Computed values

Formula & Space group & System & Theory & Remark & Result \\
\hline
baddeleyite-type HfO$_{2}$ & - & C$_\text{i}$, μ$_{tot}$(q = 0) = 0 μB, μ$_{tot}$(q = -1) = 1 μB, q = 0 in a metastable atomic configuration & DD-r2SCAN & a lower electronic state was found; one charge is never the lowest (negative U); such values missed their lab check & vertical PL energy, conduction band electron captured by the defect at q = 0 0.94 eV; vertical photoionisation energy for electron release from charge state -1 4.01 eV \\
diamond cubic Si & Fd-3m & interstitial Ir, net spin 1 μB at charge 0 and 0 μB at charge -1 & DD-r2SCAN & such values missed their lab check & vertical PL energy, conduction band electron captured by the defect at q = 0 0.35 eV; vertical photoionisation energy for electron release from charge state -1 0.72 eV; classical (Franck-Condon) emission energy for radiative hole capture at charge -1 0.43 eV; vertical optical ionization energy, hole to the valence band, initial charge state 0 0.80 eV \\
α-quartz SiO$_{2}$ & - & S$_\text{O}$, total magnetic moment 1 μB for q = +1 and 0 μB for q = 0 & DD-r2SCAN & such values missed their lab check & vertical PL energy, conduction band electron captured by the defect at q = +1 6.17 eV; vertical photoionisation energy for electron release from charge state 0 8.50 eV; classical (Franck-Condon) emission energy for radiative hole capture at charge 0 2.08 eV; vertical optical ionization energy, hole to the valence band, initial charge state +1 4.41 eV \\
beta-Si$_{3}$N$_{4}$ & - & Sb$_\text{Si}$, μ$_{tot}$(q = 0) = 1 μB, μ$_{tot}$(q = -1) = 0 μB, q = -1 in a metastable atomic configuration & HISS & one charge is never the lowest (negative U); such values missed their lab check & vertical PL energy, conduction band electron captured by the defect at q = 0 1.12 eV; vertical photoionisation energy for electron release from charge state -1 3.54 eV; classical (Franck-Condon) emission energy for radiative hole capture at charge -1 3.09 eV; vertical optical ionization energy, hole to the valence band, initial charge state 0 5.51 eV \\
alpha-Al$_{2}$O$_{3}$ & R-3c & V$_\text{Al}$, total magnetic moment 3 μB for q = +2 and 2 μB for q = +1 & HISS & the same atoms are lower as another defect; such values missed their lab check & vertical PL energy, conduction band electron captured by the defect at q = +2 6.53 eV; vertical optical ionization energy, hole to the valence band, initial charge state +2 2.91 eV \\
wurtzite GaN & P63mc & interstitial Co, net spin 3 μB at charge +2 and 2 μB at charge +1 & HISS & such values missed their lab check & vertical PL energy, conduction band electron captured by the defect at q = +2 1.99 eV; vertical photoionisation energy for electron release from charge state +1 3.32 eV; classical (Franck-Condon) emission energy for radiative hole capture at charge +1 0.74 eV; vertical optical ionization energy, hole to the valence band, initial charge state +2 2.07 eV \\
4H-SiC & P6$_{3}$mc & Co$_\text{i}$, μ$_{tot}$(q = +1) = 2 μB, μ$_{tot}$(q = 0) = 1 μB, q = +1 in a metastable atomic configuration & DFT-r2SCAN & one charge is never the lowest (negative U); such energies were too low in their lab check & vertical PL energy, conduction band electron captured by the defect at q = +1 1.21 eV; vertical photoionisation energy for electron release from charge state 0 2.06 eV; classical (Franck-Condon) emission energy for radiative hole capture at charge 0 0.55 eV; vertical optical ionization energy, hole to the valence band, initial charge state +1 1.39 eV \\
HfZrO4 & Pc & Mn on Hf's site, net spin 4 μB at charge -1 and 5 μB at charge -2 & DD-r2SCAN & the host also self-traps holes; such values missed their lab check & classical (Franck-Condon) emission energy for radiative hole capture at charge -2 1.57 eV; vertical optical ionization energy, hole to the valence band, initial charge state -1 4.54 eV \\
A-La$_{2}$O$_{3}$ & - & V$_\text{O}$, O site type: 6 × La at mean 2.73 Å, spin polarization 0 μB at q = +2 and 1 μB at q = +1, metastable minimum used for q = +2 & DFT-HSE06 & such energies were too low in their lab check & vertical PL energy, conduction band electron captured by the defect at q = +2 1.15 eV; vertical photoionisation energy for electron release from charge state +1 3.02 eV \\
zinc-blende GaAs & F-43m & As$_\text{Ga}$, total magnetic moment 1 μB for q = +1 and 0 μB for q = 0 & DFT-r2SCAN & this level is far from its measurements; such energies were too low in their lab check & vertical PL energy, conduction band electron captured by the defect at q = +1 0.26 eV; vertical photoionisation energy for electron release from charge state 0 0.47 eV; classical (Franck-Condon) emission energy for radiative hole capture at charge 0 0.48 eV; vertical optical ionization energy, hole to the valence band, initial charge state +1 0.70 eV \\